Simulation summary

Q: What does RPBE//rev-vdW-DF2 give for the reaction Mo((CH3)3CN)2(N(CH3)2)2* → Mo((CH3)3CN)(N(CH3)2)2* + (CH3)3CN* on Mo(110) precovered with 4.6 H per nm² (slab cell with a surface area of 1.75 nm²)?
A: The activation energy (E$_a$) relative to the adsorbed reactant state is 0.31 eV, the transition-state energy relative to the gas-phase reactant is -0.01 eV and the coverage-induced shift of the transition-state energy from its clean-surface value, both relative to the gas phase is 0.21 eV.

Q: What does RPBE//rev-vdW-DF2 give for the reaction Al(hfac)* → Al* + hfac* on Ir(111) (hfac: hexafluoroacetylacetonate)?
A: The activation energy (E$_a$) relative to the adsorbed reactant state is 1.80 eV.

Task: estimate the optB88-vdW//rev-vdW-DF2 result for the reaction Ru(cymene)(chd)* → Ru(cyclo[CH2CHCHCHCHCH])(cymene)* + H* on Ru(0001) precovered with 3.8 NH per nm² (1.59 nm² cell, chd: 1,3-cyclohexadiene, cymene: p-cymene) (remark: the same calculation in rev-vdW-DF2 missed its lab check on clean surfaces' barriers).
Answer: activation energy (E$_a$) relative to the adsorbed reactant state 1.15 eV

Q: What does rev-vdW-DF2 give for the reaction Ti(NH)Br2* → Ti(HBr)NBr* on N/Ti-terminated TiN(100) (remark: this method missed its lab check)?
A: The activation energy (E$_a$) relative to the adsorbed reactant state is 2.94 eV.

Task: estimate the RPBE//rev-vdW-DF2 result for cyclo[CCCH$_2$CHCHCCH$_2$CH]* + * → cyclo[CCCH$_2$CHCHCCHCH]* + H* over Rh(111).
Answer: activation energy (E$_a$) relative to the adsorbed reactant state 0.64 eV

Task: estimate the optB88-vdW//rev-vdW-DF2 result for the reaction SiH2I* → SiHI* + H* on Si-terminated C54-TiSi2(111) (remark: the same calculation in rev-vdW-DF2 missed its lab check).
Answer: activation energy (E$_a$) relative to the adsorbed reactant state 0.33 eV

Q: What does r²SCAN+rVV10//rev-vdW-DF2 give for the reaction SiCl2N(CH3)2* → N(CH3)2* + SiCl2* on Co/Si-terminated CoSi(100) (remark: the same calculation in rev-vdW-DF2 missed its lab check; the slab's lower magnetic state isn't used)?
A: The activation energy (E$_a$) relative to the adsorbed reactant state is 0.92 eV.

Task: estimate the rev-vdW-DF2 result for the reaction AlCl3I* → AlCl2I* + Cl* on Al-terminated γ-TiAl(110) (remark: this method missed its lab check; only an estimate, as no saddle converged).
Answer: activation energy (E$_a$) relative to the adsorbed reactant state 0.63 eV